Calculated properties

LAK predicts that Al3Ru2Zn in Cmmm has a computed electronic band gap of 0.00 eV. DFT-r2SCAN predicts that AlGa2InSb4 in P3m1 (remark: doubtful: the gap is so narrow that the bands may be inverted) has an effective mass of electrons of 0.05 mₑ. rMS-RPBEl predicts that A15 V3Si in Pm-3n (-0.8% uniaxial strain along [111]) has a density of electronic states g(E) within roughly 0.2 eV on either side of the Fermi level of 1.444 states/eV per atom, a strain energy of -0.316 meV/atom and a σ_uniaxial (tensile > 0) of -0.568 GPa. AM05 predicts that CuSi in Immm (at 10 GPa) has a density of electronic states g(E) within roughly 0.2 eV on either side of the Fermi level of 0.246 states/eV per atom. SevenNet-0 (machine-learned potential) gives MoTa2V3 in R-3m a formation enthalpy of -0.14 eV per atom. TM gives CoGaNiZr in Imm2 a density of electronic states g(E) within roughly 0.4 eV on either side of the Fermi level of 0.493 states/eV per atom, a spin polarisation of the electronic states near the Fermi level of -8.37 % and a largest local spin magnetic moment μ_spin of 1.252 μ_B. optPBE-vdW gives Pt2S8Se2Sn3 in P3m1 (uniaxially strained by -1.5% along [11-20]) a mean atomic volume of 22.9 Å³ per atom. r2SCAN+SOC gives AlMo3Zr2 in R-3m a formation enthalpy of -0.26 eV per atom. PET-OMat-S (machine-learned potential) predicts that Mg2O3Zn in Cc (+2.4% equibiaxial strain in (001)) has a mean atomic volume of 12.7 Å³ per atom. DFT-r2SCAN predicts that PtW in P4/nmm has a density of electronic states g(E) within roughly 0.2 eV on either side of the Fermi level of 0.535 states/eV per atom, an average band velocity magnitude at E_F of 5.480 10⁵ m/s, a direction-averaged Drude plasma frequency of 6.091 eV, an ω_p (basal plane) of 6.925 eV, a c-axis Drude plasma frequency of 3.921 eV and a bulk resistivity × MFP, directional mean of 9.556 10⁻¹⁶ Ω m². DFT-HSE06 predicts that NbPtSi2 in P4/nmm has a density of electronic states g(E) within roughly 0.2 eV on either side of the Fermi level of 0.400 states/eV per atom, a G_H of 111.3 GPa, an E_Hill of 279.3 GPa, an elastic stiffness constant C11 of 332.3 GPa, an elastic stiffness constant C12 of 179.2 GPa and an elastic stiffness constant C13 of 106.3 GPa. DFT-HSE06 predicts that Br4CdI2InTl in C2 has a mean atomic volume of 38.2 Å³ per atom.